Simulation summary

AFQMC on cohesion (with the RPA's size correction) run on tetragonal WLi4O5 in I4, #79 finished: atomisation energy per atom calculated with AFQMC = 5.237 eV/atom, proportion of the cohesion energy arising from correlation effects = 41 %
AFQMC on cohesion (with the RPA's size correction) run on cubic strontium fluoride finished: atomisation energy per atom calculated with AFQMC = 5.368 eV/atom, proportion of the cohesion energy arising from correlation effects = 24 %; vs measured: cohesive energy = 367.1 kcal/mol, or 5.306 eV per atom
AFQMC on cohesion (with the RPA's size correction) run on orthorhombic AlSiS in Cmcm, #63 finished: atomisation energy per atom calculated with AFQMC = 4.38 eV/atom, proportion of the cohesion energy arising from correlation effects = 34.2 %
AFQMC on cohesion (with the RPA's size correction) run on orthorhombic sodium sulfate in Cmcm, #63 finished: atomisation energy per atom calculated with AFQMC = 4.29 eV/atom, proportion of the cohesion energy arising from correlation effects = 42 %; vs measured: Na2SO4 (Fddd): cohesive energy = 2877.2 kJ/mol (enthalpy of atomisation at 298 K)
AFQMC on cohesion (with the RPA's size correction) run on chalcopyrite CuInS2 in I-42d finished: atomisation energy per atom calculated with AFQMC = 3.74 eV/atom, proportion of the cohesion energy arising from correlation effects = 46 %
AFQMC on cohesion (with the RPA's size correction) run on tetragonal GaZn2LiSe4 in I-42m, #121 finished: atomisation energy per atom calculated with AFQMC = 3.19 eV/atom, proportion of the cohesion energy arising from correlation effects = 37 %
AFQMC on cohesion (with the RPA's size correction) run on trigonal Be2MgN2 in P-3m1, #164 finished: atomisation energy per atom calculated with AFQMC = 4.89 eV/atom, proportion of the cohesion energy arising from correlation effects = 33 %
AFQMC on cohesion (with the RPA's size correction) run on tetragonal cadmium diarsenide in I4122, #98 finished: atomisation energy per atom calculated with AFQMC = 2.41 eV/atom, proportion of the cohesion energy arising from correlation effects = 70.2 %
AFQMC on cohesion (with the RPA's size correction) run on B1 yttrium nitride finished: atomisation energy per atom calculated with AFQMC = 6.50 eV/atom, proportion of the cohesion energy arising from correlation effects = 37 %; vs measured: cohesive energy = 1197 kJ/mol (heats of formation)
AFQMC on cohesion (with the RPA's size correction) run on rhombohedral CaGeF6 in R-3, #148 finished: atomisation energy per atom calculated with AFQMC = 4.629 eV/atom, proportion of the cohesion energy arising from correlation effects = 27 %
AFQMC on cohesion (with the RPA's size correction) run on monoclinic AlIn2PS3 in Cm, #8 finished: atomisation energy per atom calculated with AFQMC = 3.813 eV/atom, proportion of the cohesion energy arising from correlation effects = 40 %
AFQMC on cohesion (with the RPA's size correction) run on chalcopyrite ZnSnAs2 in I-42d finished: atomisation energy per atom calculated with AFQMC = 2.91 eV/atom, proportion of the cohesion energy arising from correlation effects = 55.8 %
AFQMC on cohesion (with the RPA's size correction) run on gahnite (zinc aluminate) finished: atomisation energy per atom calculated with AFQMC = 5.775 eV/atom, proportion of the cohesion energy arising from correlation effects = 31 %
AFQMC on cohesion (with the RPA's size correction) run on orthorhombic AuK2P in Cmcm, #63 finished: atomisation energy per atom calculated with AFQMC = 2.72 eV/atom, proportion of the cohesion energy arising from correlation effects = 54.5 %
AFQMC on cohesion (with the RPA's size correction) run on rhombohedral ZrCaN2 in R-3m, #166 finished: atomisation energy per atom calculated with AFQMC = 6.18 eV/atom, proportion of the cohesion energy arising from correlation effects = 41 %
AFQMC on cohesion (with the RPA's size correction) run on rhombohedral cadmium cyanamide in R-3m, #166 finished: atomisation energy per atom calculated with AFQMC = 4.522 eV/atom, proportion of the cohesion energy arising from correlation effects = 44 %